Q: What does optB86b-vdW give for the (11-20) face of rhombohedral AuBi2Sb (gold bismuth antimonide) in R-3m, #166 (d_slab = 10.7 Å) (remark: doubtful)?
A: The DOS within ~0.2 eV of E_F is 0.434 states/eV per atom.

Q: What does PBEsol give for tetragonal intermetallic WIr8 in I4/mmm, #139?
A: The lowest zone-center optical phonon frequency (negative if imaginary) is 110.1 cm-1.

Task: estimate the PBEsol result for orthorhombic Sr4FePtO8 (strontium iron platinum oxide) in Cmmm, #65.
Answer: volume 13.3 Å³/atom

Task: estimate the MS-B86bl result for a (10-11) film of IrRh2In4 (about 8 Å thick (on the ordered crystal's own axes)).
Answer: computed band gap 0.00 eV

Task: estimate the r2SCAN+rVV10 result for a neutral Cs interstitial in Cs2NaMnH6 in P-3m1 (60-atom cell, from the pure elements).
Answer: formation energy 1.60 eV

Q: What does LDA give for tetragonal MnCoSe2 (manganese cobalt selenide) in P-4m2, #115 (remark: doubtful)?
A: The net magnetization is 0.26 μ_B/atom.

Task: estimate the HSE06 result for orthorhombic intermetallic TaRh3Co3Al in Amm2, #38.
Answer: computed band gap 0.00 eV

Task: estimate the EAM (force field) result for the (110) face of cubic intermetallic MgPd2Cu in Fm-3m, #225 (d_slab = 4.3 Å).
Answer: surface energy σ 0.77 J/m^2

Q: What does r2SCAN give for the (100) face of tetragonal ordered ZnSe0.2Te0.8 in I-4m2, #119 (d_slab = 4.2 Å)?
A: The computed smallest direct gap is 2.363 eV.

Task: estimate the PBEsol result for a neutral Pd vacancy defect (v_Pd) (site 2 of 5) in tetragonal intermetallic Sc3Pd12Sn in P4/mmm, #123 (32-atom supercell, elemental reference states).
Answer: formation energy 1.28 eV

Task: estimate the r2SCAN+D3(BJ) result for a 2D sheet of monoclinic HfSn3S5Se3 in Pm, #6 (number of layers: 1).
Answer: heat of formation -0.74 eV atom⁻¹

Q: What does PET-MAD-S 1.6+D3(BJ) (machine-learned potential) give for monoclinic ordered In0.25Ga0.75VO4 in C2, #5?
A: The volume is 9.9 Å³/atom.

Q: What does HSE06 give for the (100) face of tetragonal Rb4OBr2 in I4/mmm, #139 (d_slab = 8.1 Å)?
A: The E_vac − E_VBM is 2.97 eV.

When undoped PbO2 (β, P42/mnm) is measured, the optical gap is 1.7 eV.
Task: estimate the HSE06 result for Cr substituting for Pb in pyrite-type PbO2 in Pa-3 (1 in 8).
Answer: computed maximum gap around the Fermi energy 0.386 eV, computed occupied-unoccupied gap 0.386 eV and largest atomic spin magnetic moment 2.089 Bohr magnetons

Task: estimate the HSE06 result for orthorhombic intermetallic Ti6CrMnIr4 in Amm2, #38.
Answer: computed band gap 0.00 eV

Task: estimate the PBEsol result for a film with its surfaces parallel to the (001) planes of intermetallic RhPt2 (thickness ~12 Å, Pd replacing the outermost Pt atoms).
Answer: work function φ 5.20 eV

Q: What does PBEsol give for triclinic LiAg3Hg2Si2Se8 in P1, #1?
A: The average distance from Ag to its 4 nearest neighbors is 2.602 Å.

Q: What does PBEsol+DMFT give for monoclinic intermetallic Pt10NiPd in Cm, #8?
A: The largest long-lived d-shell local moment in the paramagnetic state is 0.609 Bohr magnetons, the largest equal-time local magnetic moment of any d shell is 1.064 Bohr magnetons and the QP mass enhancement is 1.174.

Q: What does PBEsol give for tetragonal intermetallic TaW6Al in P4/mmm, #123?
A: The DOS within ~0.4 eV of E_F is 0.695 states/eV per atom.

Q: What does HSE06 give for the (10-11) face of trigonal intermetallic Sr6Pt2Au in P-31m, #162 (d_slab = 9.5 Å)?
A: The work function φ is 2.60 eV.

Q: What does r2SCAN give for the (110) face of cubic intermetallic TaCo2In in Fm-3m, #225 (d_slab = 8.6 Å)?
A: The work function φ is 4.60 eV.

Task: estimate the BLYP result for a Pb-for-Nb substitution (Pb_Nb) in A15 Nb3Pt (doped with 16.7% lead).
Answer: DOS within ~0.4 eV of E_F 0.980 states/eV per atom

Q: What does r2SCAN give for a neutral Ta vacancy defect (v_Ta) (site 3 of 7) in monoclinic Ta7WC4 (tantalum tungsten carbide) in Pm, #6 (24-atom supercell)?
A: The mean outward displacement of first-shell atoms from the defect site is 0.065 Å and the largest displacement of a host atom is 0.108 Å.

Task: estimate the MACE-MPA-0 (machine-learned potential) result for the (010) face of orthorhombic intermetallic Fe6PdNi5 in Cmmm, #65 (d_slab = 15.9 Å).
Answer: surface energy σ 2.50 J/m^2

Task: estimate the PET-OMat-S (machine-learned potential) result for monoclinic Mn3CrCo4Ge4 (manganese chromium cobalt germanide) in C2/m, #12.
Answer: transverse sound velocity v_t of the polycrystalline aggregate 2.699 km s⁻¹ and θ_D^el 389.6 K

Task: estimate the HSE06 result for monoclinic ordered Mg0.5Cd0.5Se0.25Te0.75 in C2, #5.
Answer: computed maximum gap around the Fermi energy 2.014 eV and computed occupied-unoccupied gap 2.014 eV

Q: What does PBEsol give for the (110) face of cubic IrRhZnSi (iridium rhodium zinc silicide) in F-43m, #216 (d_slab = 10.4 Å)?
A: The work function φ is 5.12 eV.

Q: What does r2SCAN give for a neutral Ag vacancy in BaSrAg2Sb2 in P-3m1 (24-atom cell)?
A: The mean outward displacement of first-shell atoms from the defect site is -0.031 Å and the largest displacement of a host atom is 0.080 Å.

Q: What does PBEsol give for a neutral Zn vacancy (next to 1 Ga and 2 Zn) in Hf2Zn3Ga in Pmm2 (36-atom cell, from the pure elements)?
A: The formation energy is 1.93 eV.

Q: What does r2SCAN give for trigonal ordered Hf1.5Zr0.5BiP in P3m1, #156?
A: The lattice parameter a is 3.846 Å, the lattice constant c is 13.39 Å, the density is 10.71 g cm⁻³, the mean NN distance is 2.684 Å and the minimum nearest-neighbour distance is 2.569 Å.

Q: What does LDA give for a neutral Ge vacancy (site 3 of 10) in Ge10Si3C3 in P3m1 (48-atom cell) (remark: doubtful: a label or description may not fit the structure that was computed)?
A: The DOS within ~0.4 eV of E_F is 0.179 states/eV per atom.

Task: estimate the HSEsol result for orthorhombic TaNbMoP3 (tantalum niobium molybdenum phosphide) in Amm2, #38.
Answer: DOS within ~0.4 eV of E_F 0.233 states/eV per atom